PBE+D3(BJ) gives wurtzite cadmium sulfide a unit-cell parameter a of 4.135 Å, a unit-cell parameter c of 6.739 Å, a crystallographic density D_x of 4.808 g/cm3, a mean nearest-neighbour (NN) spacing of 2.529 Å and a shortest Cd nearest-neighbor distance of 2.529 Å. When it is measured, a = 4.136, c = 6.714 Å (hexagonal, 300 K) and the density is 4.82 g/cm³ (greenockite, hexagonal). DFT-PBE gives L12 LuGa3 a bulk modulus K of 67 GPa. PBE+U predicts that SrCa2Mn2O6 (I4/mmm) has a net spin moment of 0.0 μB per atom. PET-OMat-S (machine-learned potential) gives HfNbO4 (R-3m) an average volume per atom of 11 A^3/atom. optB88-vdW predicts that ZrSnGe3SiN8 (Pm) has a m_e* of 0.29 m_e. PET-OMat-S (machine-learned potential) gives Co4NiSi10 (I4/mmm) an average volume per atom of 13 A^3/atom. PW91 predicts that TiSiO4 (titanium orthosilicate) (R-3m) (constrained to the GeSiO4 lattice) has a theoretical energy gap of 3.8 eV. DFT-PBE predicts that NbMo3N4 (P-6m2) (P-6m2 order with 6% unlike pairs) has a D(E) averaged from about 0.4 eV below to about 0.4 eV above E_F of 0.447 states/eV per atom and a ΔE relative to the P-6m2 ordered structure (12% unlike pairs) of -0.131 meV atom⁻¹. HSE06@PBE predicts that MoSSe (P63mc) (+2.25% biaxial strain in the (0001) plane) has a theoretical lowest direct bandgap of 1.820 eV. DFT-PBE gives NbIr3 (Pm-3m) a D(E) averaged from about 0.2 eV below to about 0.2 eV above E_F of 0.401 states/eV per atom, an average Fermi velocity of 5.962 10⁵ m/s, a G_H of 203.8 GPa, a Hill-averaged Young's modulus of 503.6 GPa, a C11 of 521.6 GPa and a C12 of 214.6 GPa. DFT-PBEsol predicts that hübnerite (manganese tungstate) (+1.5% biaxial strain parallel to (100)) has a m_e* of 1.65 m_e. rev-vdW-DF2 predicts that BSb (P-6m2) has an average volume per atom of 23 A^3/atom.